DFT results

Interstitial Br in RhAl (Pm-3m) (most stable site, Br next to 2 Al and 4 Rh) was studied in DFT (r2SCAN), where its shortest bromine-aluminum distance equals 2.19 Å, its shortest bromine-rhodium distance equals 2.28 Å and its d(Br–nearest ideal Al site) equals 1.55 Å.